Calculated properties

Calculations on free-standing graphene with a four-atom hole (one C and its three neighbours) whose 6 rim atoms each carry one H (74 sheet atoms per periodic cell) with RPBE-D3(0) on r²SCAN+rVV10 geometries yield a M_tot (spin) of 2 Bohr magnetons. Calculations on Fe adsorbed on free-standing single-layer 2H-MoTe2 with HSE06 (remark: the same atoms are lower as another defect; not checked against measurements) yield a binding energy of the free neutral atom to the sheet (positive if bound) of 0.70 eV. Calculations on migration of the Cu_Ta–V_Ta pair in rock-salt tantalum carbide (Fm-3m) (path: the lowest for long-range travel) with PBEsol (remark: a rival form or path lies close; not checked against measurements) yield an activation volume for migration (positive when the barrier increases with pressure) of 7.0 Å^3, a biaxial strain sensitivity of the activation energy for migration, (001) plane, tension positive, signed minimum over orientations of -263 meV/%, a strain derivative of the migration barrier for biaxial strain in the (001) plane (tensile positive), maximum over orientations of -246 meV/%, a min. dE_m/dε over orientations (uniaxial stress ∥ [100], tensile ε > 0) of -113 meV/% and a largest (most positive) strain coefficient of the migration energy among orientations, under uniaxial tension along [100] of -99 meV/%. Calculations on an ordered monolayer of the phosphonic acid C12H27O3P (R-PO(OH)2 → RPO3H* + H*, R = dodecyl, H* on a surface anion) on bare (100) surface of MgO (3.79 molecules/nm², 1 per cell) with BEEF-vdW on rev-vdW-DF2 geometries (remark: this kind of calculation missed its lab check; such changes were mostly too negative) yield a ΔΦ (vacuum level shift, no band bending) of 1.08 eV. Calculations on an O atom (bonded to 1 Ga and 2 Zn at 1.82 to 1.89 Å) in amorphous Ga-Zn oxide (Ga:Zn = 1:5) (defect-free, quenched sample 6) with r²SCAN (remark: such values missed their lab check; a learned potential made the glass) yield a C_Q (e²qQ/h) of ¹⁷O of 3.40 MHz and an EFG asymmetry parameter η of 0.61. With r²SCAN+rVV10, we obtain for the reaction Y(hfac)3* → Y(hfac)3(g) at the added Y atom (originally bonded to 6 F) on YF3(010) plus one YF3 unit (simulation cell with a 1.66 nm² cross-section parallel to the surface) (remark: not checked against measurements) a desorption energy (E_des) of the etch product of 2.78 eV. Calculations on Mg migration by the vacancy mechanism in Re (P63/mmc) (on Re's site, paired with a vacancy of Re) with RPBE on r²SCAN geometries (remark: not checked against measurements) yield a migration barrier within the (001) plane of 1.61 eV, an upper-bound activation energy for migration in three dimensions of 1.79 eV, a peak energy of the highest impurity–vacancy exchange step, measured from the most strongly bound impurity–vacancy pair of 0.77 eV and an impurity–vacancy binding energy (positive if attractive) of 0.23 eV. With r²SCAN with a full core hole, we obtain for an O atom (neighbours Ga at 1.80 Å (which has 4 O), Zn at 1.91 Å (2 O), In at 2.12 Å (5 O); 3.22 Å from the defect) at an O vacancy (charge 0; the missing O was bonded to 2 In, 1 Ga and 1 Zn; nearest metals Ga at 1.6 Å, Zn at 1.7 Å, In at 2.5 Å, In at 3.2 Å and Ga at 3.8 Å) in low-density amorphous structure of InGaZnO4 at 5.24 grams per cubic centimetre (broadening of 1 eV, energy axis shifted so the ZnO peak matches experiment) (remark: such values missed their lab check; a learned potential made the glass) an O K-edge onset energy (σ = 0.25 Mb) of 531.40 eV, an O K-edge XAS intensity-weighted average energy (IWAE, 528–548 eV) of 538.93 eV, an O K-edge XANES peak energy (peak 1 of 3) of 533.9 eV, an E_peak (O K-edge XAS, 2nd of 3 peaks) of 540.9 eV and an energy of the 3rd of 3 peaks in the O K-edge XAS spectrum of 543.9 eV. With r²SCAN, we obtain for P trapped at a vacancy of N in TaN (P-62m) (P next to 5 Ta and 2 N, including the vacancy's formation, P taken from PH3 with release of H2, removed N referred to the pure element) (remark: not checked against measurements) a solution energy without ZPE correction of 4.38 eV and an E_sol (with ZPE) of 4.24 eV. With PBE0-D3(BJ) on a saddle from the learned potential OrbMol-v2, we obtain for the vapor-phase ligand metathesis of WHCl5 with SiH4 giving WH2Cl4 and SiH3Cl (remark: not checked against measurements; DFT didn't confirm this saddle) an electronic energy of the singlet transition state relative to the separated reactants of 5.3 kJ/mol. With rev-vdW-DF2, we obtain for CH3OH(ads) on Ti5Si3(0001) with Si/Ti termination (remark: this method missed its lab check; the program warned about an electronic state) an E_ads (negative if bound) of -1.08 eV and an energy of formation from CH4(g), H2O(g) and H2(g) of 0.09 eV. With HSE06 on r²SCAN geometries, we obtain for an O atom (bonded to 3 Ga; 3.08 Å from the defect) at an O vacancy holding two H (charge 0; as two H on metals; the missing O was bonded to 2 Ga and 1 Zn; nearest metals Ga at 1.7 Å, Ga at 1.9 Å, Zn at 2.0 Å, Ga at 3.0 Å and Ga at 3.2 Å) in amorphous gallium-zinc oxide (5:1 Ga:Zn) (remark: such values missed their lab check; a learned potential made the glass) a C_Q (e²qQ/h) of ¹⁷O of 6.67 MHz. With HSE06 (relaxed in HSE06), we obtain for an interstitial N2 molecule in amorphous Ga-Zn oxide (Ga:Zn = 2:1) (mean over sites beside voids, Fermi level at the conduction band minimum, against N2 gas) (remark: a learned potential made the glass; not checked against measurements; without dispersion) a defect formation energy, q = 0 of 0.89 eV. Calculations on the decomposition of surface-bound (CH3)3CNH2 to surface-bound (CH3)3CNH and H on Mo(110) with 3.6 coadsorbed PF3 per nm² (1.12 nm² of surface per periodic cell) with harmonic transition-state theory on RPBE//rev-vdW-DF2 (remark: may be too fast, as any rise to the separated fragments isn't counted) yield a log10 of the forward rate constant in s⁻¹ at 200 °C of 2.6, a log10 of the forward rate constant in s⁻¹ at 300 °C of 4.4 and a log10 of the forward rate constant in s⁻¹ at 400 °C of 5.6. With HSE06 ΔSCF on r²SCAN+rVV10 geometries, we obtain for a surface Ga atom (bonded to 3 O, and to Br of the adsorbate; 0.1 Å below the adsorbate-free surface's top heavy atom; Ga-O 1.81 to 1.87 Å, Ga-adsorbate Br 2.41 Å) beside reacted HBr (split into Br (on Ga) and H (on O)) on clean (010) surface of β-Ga2O3 (0.73 nm⁻² coverage) (remark: its lab check passed, but had no case like this; the surface is metastable, as it has a lower form; its calibration, in a metal, may not carry over; other products may be lower) an E_B(Ga 2p3/2) (adsorbate-free surface E_vac = 0, calibrated to one experimental line) of 1124.12 eV. With RPBE//r²SCAN+rVV10, we obtain for the reaction 1/2 O2(g) → O(surface) on initially bare CoSi2(111), ending in a Si-Co-Si trilayer, after adsorbing 0.9 O per nm² (1.10 nm² cell) (remark: not checked against measurements) an integral reaction energy at this coverage, averaged from zero coverage of -2.20 eV. With HSE06 on r²SCAN geometries, we obtain for an O atom (bonded to 4 In; 3.12 Å from the defect) at interstitial H (charge -1; as a hydroxyl; nearest metals In at 2.5 Å, In at 2.7 Å, In at 2.8 Å, In at 2.9 Å and In at 2.9 Å) in In2O3 with an amorphous structure (remark: such values missed their lab check; a learned potential made the glass; it may ionize in a larger cell; metals trap two of the electrons, and in HSE06 such forms are almost never as stable as charge +1; includes a lasting rearrangement of the glass; the sign means little, as η is near 1) a C_Q (e²qQ/h) of ¹⁷O of 1.87 MHz. With r²SCAN+rVV10, we obtain for a Si atom (in SiH; bonded to H, and to 3 Pd of the surface) of reacted SiH4 (split into SiH (on Pd) and 3 × H (on Pd)) on Pd(111) (clean surface) (0.95 nm⁻² coverage) (remark: other products may be lower) an interatomic distance between bonded Si and H atoms of 1.49 Å, a minimum Si–Pd bond distance to the substrate of 2.22 Å, a maximum Si–Pd bond distance to the substrate of 2.28 Å and a perpendicular height above the outermost heavy atom of the adsorbate-free substrate of 1.6 Å. Calculations on the Ga_Co defect in fcc cobalt with PBEsol (remark: the same calculation in RPBE missed its lab check) yield a principal value of the isotropic elastic dipole tensor, P (positive = expansive) of 3.2 eV. Calculations on a Cl atom (in Cl3In; bonded to In, and to Si of the surface) of reacted InCl3 (inserted into a surface Ge-Si bond) on Si0.5Ge0.5(100)(2×1) surface with one hydrogen atom bonded to each end of every dimer (0.82 nm⁻² coverage) with r²SCAN+rVV10 (remark: one random arrangement of the alloy; other products may be lower) yield an interatomic distance between bonded Cl and In atoms of 2.74 Å, an adsorbate–surface Cl–Si bond length of 2.12 Å and a perpendicular height above the outermost heavy atom of the adsorbate-free substrate of 1.9 Å. Calculations on a free-standing (110) film of 8 cation layers cut from cubic (fluorite, Fm-3m) CeO2 (with 2 NH3 taken up on each face per 42 Å² cell) with r²SCAN+rVV10 (remark: not checked against measurements) yield an effective coordination number (ECoN) of cation layer 1, counted from the surface (average of the two surfaces) of 6.0, an effective coordination number (ECoN) of cation layer 2, counted from the surface (average of the two surfaces) of 8.0, an effective coordination number (ECoN) of cation layer 3, counted from the surface (average of the two surfaces) of 7.9 and an effective coordination number (ECoN) of cation layer 4, counted from the surface (average of the two surfaces) of 8.0. Calculations on the reaction Al(CH3CH(CH2)CH3)3* → Al(CH3CH(CH2)CH3)2* + CH3CH(CH2)CH3* on Al-terminated RuAl(100) precovered with 1.9 acac per nm² (1.61 nm² cell, acac: acetylacetonate) with r²SCAN+rVV10//rev-vdW-DF2 (remark: the same calculation in rev-vdW-DF2 missed its lab check on clean surfaces' barriers; the barrier may be too high, as the path starts above the reactants' lowest state; only an estimate, as no saddle converged) yield an intrinsic activation energy of the surface step, from the adsorbed reactant of 0.92 eV. Calculations on the band of the antisymmetric Si-C stretch of CH3 bonded to Si (mixed with the rock of CH3 bonded to Si; one mode per cell) at the reacting site after the step O-H* + SiMe3(NMe2) → O-SiMe3* + HNMe2 on OH-terminated α-Al2O3(1-102) with 4.1 terminal OH nm⁻² and 4.1 bridging OH nm⁻² (cell covering 1.2 square nanometres) with PBEsol (remark: not checked against measurements; the product may have lower forms) yield an infrared band strength per cell for out-of-plane polarisation of 0.2 km/mol. With PBEsol on r²SCAN+rVV10 geometries, we obtain for a shorted MIM capacitor with a wurtzite Al0.67Sc0.33N(0001) dielectric and Mo(110) electrodes (8 cation planes thick, ordered alloy with zigzag chains of the rarer cation, bcc Mo strained to fit the film, single domain, with In in place of all the outermost cations at its top interface, polarized toward the top interface) (remark: not checked against measurements; an interface reacted) an out-of-plane internal field E_int in the film (positive if parallel to the polarization) of 1.2 MV/cm. Calculations on polar orthorhombic (Pca21) ZrO2 with Ca on 6.25% of the cation sites and compensating vacancies on 3.12% of the O sites ((001) film at 0% biaxial strain, one quasi-random Zr30Ca2O62 cell) with r²SCAN+rVV10 (remark: the polar phase is strongly distorted) yield a mean Z* of Ca of 2.52 e, a mean Z* of Zr of 5.35 e and a mean Z* of O of -2.67 e. Calculations on gaseous Pt(CO)3(NMe3) (name: tricarbonyl(trimethylamine)platinum) with binary-encounter-Bethe (BEB) theory on G0W0 levels//ωB97X-D3(BJ) (remark: not checked against measurements) yield a total electron impact ionisation cross-section at 50 eV of 25.7 Å², a total electron impact ionisation cross-section at 70 eV of 27.7 Å², a total electron impact ionisation cross-section at 100 eV of 27.4 Å², a total electron impact ionisation cross-section at 200 eV of 22.4 Å², a total electron impact ionisation cross-section at 500 eV of 13.5 Å² and a total electron impact ionisation cross-section at 1000 eV of 8.30 Å². Calculations on those unreacted O-H bonds that were held in place (2 per cell) around the step Ge-O-H* + HfCl4 → Ge-O-HfCl3* + HCl (earlier: GeCl4 binds at O-H and loses Cl as HCl, then H2O replaces the grafted group's Cl with OH, releasing HCl (three times)) on α-cristobalite SiO2(101) with 4.9 single silanols per nm² (1.6 nm² cell) with finite-field PBEsol (remark: not checked against measurements; the product may have lower forms; each bond is taken as a local mode) yield a summed IR stretch intensity (after the step, E ⊥ surface) of 15 km/mol. With LC-ωPBE-D3(BJ)/SMD//B3LYP-D4, we obtain for the aqueous cleavage of the Si-O bond of Si(OH)3-OTi(OH)3 (a cluster model of a silicate of Ti) by water (helped by H3PO4) (3 further explicit waters, etchant at 1 mol/L, associative path) (remark: this method missed its lab check; includes the metal's uptake of water; the metal may hold too few waters; forms with a further bridge, which can be much lower, were left out) a Gibbs free energy of the reactant complex relative to the separated reactants at 25 °C of -24.8 kJ/mol, a Gibbs energy change at 25 °C on going from the separated reactants to transition state 1 (Si-O formation accompanied by 2 H transfers) of 48.3 kJ/mol, a G_rel of the intermediate (adduct, 25 °C, separated reactants as reference) of 43.5 kJ/mol, a Gibbs free energy of TS2 (Si–O bond cleavage) relative to the separated reactants at 25 °C of 57.2 kJ/mol and a relative Gibbs energy of the post-reaction complex (25 °C, separated reactants as zero) of 5.6 kJ/mol. Calculations on Cd-doped 4H-SiC (P6₃mc, 3.0×10²¹ cm⁻³, 6.25% of Si sites substituted) (periodically repeated neutral dopants, h site coordinated by 4 C, r2SCAN lattice constants of the pristine host, site symmetry 3m, no SOC) with LAK on r²SCAN geometries (remark: not checked against measurements; another form is close in energy, and other methods may prefer it; the conduction band edge is ill-defined) yield a minority-spin energy shift of the lowest split CBM component (doped minus undoped) of -0.011 eV, a spectral weight, lowest split CBM level (minority spin) of 22 %, a change in energy with doping of the next-to-lowest level split from the bottom of the conduction band, for minority spin of 0.184 eV, a minority-spin spectral weight of the second-lowest level of the split conduction band edge of 26 %, a doping-induced energy shift of the 3rd-lowest sublevel of the split conduction band edge, minority spin of 0.520 eV and a spectral weight of the third-lowest level into which the conduction band edge splits, minority spin of 31 %. Calculations on Al–O bond cleavage by H3PO4 in the aluminum silicate cluster model Al(OH)2(H2O)-OSi(OH)3 in aqueous solution (explicit solvation by 3 further H2O, 1 mol dm⁻³ etchant, mechanism in which the metal first coordinates the new ligand) with LC-ωPBE-D3(BJ)/SMD//B3LYP-D4 (remark: this method missed its lab check; the change with temperature is unreliable; the metal has fewer neighbors than in many solids, so may react far more easily than its film; the metal may hold too few waters; ωB97M-V's barriers on metals are below measured ones; forms with a further bridge, which can be much lower, were left out) yield a log10 of the pseudo-first-order Eyring rate constant per bond in s⁻¹ at 80 °C and 1 mol/L etchant of 5.9 and a log10 of the pseudo-first-order Eyring rate constant per bond in s⁻¹ at 160 °C and 1 mol/L etchant of 7.2. With PBEsol, we obtain for randomly placed Nb atoms on Ta sites in Ta (Im-3m) (25.0 per 100 lattice sites) a shortest Nb–Nb distance of 2.79 Å, a closest Nb···Ta contact of 2.80 Å and a shortest Ta–Ta distance of 2.79 Å. Calculations on substitutional P on the Ta site in amorphous TaC (site-averaged) with r²SCAN (remark: not checked against measurements; a learned potential made the glass) yield a substitution energy with bulk P and bulk Ta as reference states of 3.11 eV.